Calculations on Pb3Fe2F12 in P-1 with r²SCAN+U shifted to the HSE06 gap yield a direct absorption edge (α = 1 μm⁻¹) of 4.48 eV, a calculated optical absorption onset relative to Eg of 0.09 eV, a direct absorption edge (α = 10 μm⁻¹) of 4.62 eV, an optical absorption coefficient for vertical transitions at a wavelength of 589 nm of 0.00 per μm and a theoretical maximum power conversion efficiency of a 0.5 μm thick solar cell from direct absorption of 0.0 %.
Calculations on ScTaP2 in R3m with r2SCAN meta-GGA yield an absolute value of the nuclear quadrupole coupling constant of tantalum of 1004 MHz and a frequency of the uppermost Ta NQR line of 215 MHz.
With r2SCAN meta-GGA, we obtain for HfAgZn11 in C2/m an Im ε_inter at ħω = 0.5 eV of 74, an Im ε_inter at ħω = 0.75 eV of 61, an Im ε_inter at ħω = 1 eV of 43, an Im ε_inter at ħω = 1.25 eV of 29, an Im ε_inter at ħω = 1.5 eV of 25 and an Im ε_inter at ħω = 2 eV of 27.
Calculations on MgBaSi in P4/nmm, No. 129 with r2SCAN meta-GGA yield a reflectance trough wavelength of 430 nm and a reflectance at the local minimum of the reflection spectrum of 46 %.
Calculations on SrAg2F11 in I4/mcm with r2SCAN meta-GGA yield an average volume per atom of 15.5 Å³ per atom.
With r2SCAN meta-GGA, we obtain for In3O4F in Cc, No. 9 an elastic constant C46 of 3.1 GPa.
With r2SCAN meta-GGA, we obtain for CuRh4Sr2Sb3 in P-4m2, No. 115 a shear modulus μ of 31.2 GPa, an elastic modulus (E) of 85.5 GPa, a Poisson coefficient of 0.37, a ρ of 8.07 g/cm^3, a bulk modulus of 106 GPa and a universal elastic anisotropy index of 0.66.
Calculations on Pt5PdCr2 in Pbam, No. 55 with r2SCAN meta-GGA yield an absolute local spin moment on Cr including SOC of 3.26 Bohr magnetons.
With r2SCAN meta-GGA, we obtain for Mo4W2NbTa2 in C2/m, No. 12 an average volume per atom of 16.4 Å³ per atom.
Calculations on Ga3IrNi4Y2 in P-4m2, No. 115 with r2SCAN meta-GGA yield a principal EFG component Vzz at the Y site of -1.91 ×10²¹ V/m² and a η of the EFG at Y of 0.31.
Calculations on Al2PdZr2 in P4/mbm, No. 127 with r2SCAN meta-GGA yield a calculated E_gap of 0.00 eV.
Calculations on Cu2CaSi2 in I4/mmm, No. 139 with r2SCAN meta-GGA yield a per-atom electron population of the occupied Cu(3d) states of 9.7, a normalized first moment of the occupied Cu 3d projected density of states about EF of -3.62 eV, a per-atom electron population of the occupied Si(3p) states of 3.5 and a normalized first moment of the occupied Si 3p projected density of states about EF of -3.17 eV.
With r2SCAN meta-GGA, we obtain for Sc3Ni6Zn2 in Im-3m a shear modulus μ of 63.2 GPa, an elastic modulus (E) of 162 GPa, a Poisson coefficient of 0.28, a ρ of 6.59 g/cm^3, a bulk modulus of 124 GPa and a universal elastic anisotropy index of 0.48.
Calculations on Ce2CaCs2Se6 in C2/m, No. 12 with r²SCAN+rVV10 yield a mean Bader basin volume V_Bader of Cs of 39.1 Å³, a mean Bader basin volume V_Bader of Ca of 14.2 Å³, a mean Bader basin volume V_Bader of Ce of 19.6 Å³ and a mean Bader basin volume V_Bader of Se of 39.8 Å³.
With r2SCAN meta-GGA, we obtain for Cu4Mg7La3 in C2/m, No. 12 a mean Bader basin volume V_Bader of La of 26.7 Å³, a mean Bader basin volume V_Bader of Mg of 11.5 Å³ and a mean Bader basin volume V_Bader of Cu of 38.6 Å³.
With r2SCAN meta-GGA, we obtain for Au2Cs4Te in I-42d, No. 122 a mean Bader basin volume V_Bader of Cs of 40.8 Å³, a mean Bader basin volume V_Bader of Au of 51.4 Å³ and a mean Bader basin volume V_Bader of Te of 63.3 Å³.